Computed values

According to band alignment (HSE06, as a correction to r2SCAN+rVV10), the (11-20) surface of Ca3MoO6 (R-3) (remark: from the mean of two faces 0.7 eV apart; about 0.6 eV less on a face of like energy) has a minimum band offset relative to CdTe (HSE06) of 0.44 eV and a HSE06 valence band offset (hole barrier) from CdTe at the most stable surface of 0.44 eV.
At the band alignment (HSE06, as a correction to r2SCAN+rVV10) level, the tricalcium tungstate(11-20) surface (R-3) (remark: from the mean of two faces 0.8 eV apart; about 0.6 eV less on a face of like energy) shows a minimum band offset relative to CdTe (HSE06) of 0.52 eV and a HSE06 valence band offset (hole barrier) from CdTe at the most stable surface of 0.52 eV.
At the band alignment (HSE06, as a correction to r2SCAN+rVV10) level, the tristrontium tungstate(11-20) surface (R-3) (remark: from the mean of two faces 0.7 eV apart; about 0.3 eV less on a face of like energy) shows a minimum band offset relative to CdTe (HSE06) of -0.24 eV and a HSE06 valence band offset (hole barrier) from CdTe at the most stable surface of -0.24 eV.
At the band alignment (HSE06, as a correction to r2SCAN+rVV10) level, the chalcopyrite copper aluminum telluride(110) surface shows a minimum band offset relative to CdTe (HSE06) of -0.31 eV, a HSE06 valence band offset (hole barrier) from CdTe at the most stable surface of -0.31 eV and a conduction-band discontinuity with respect to CdTe (HSE06 hybrid functional, lowest-energy surface) of 1.00 eV.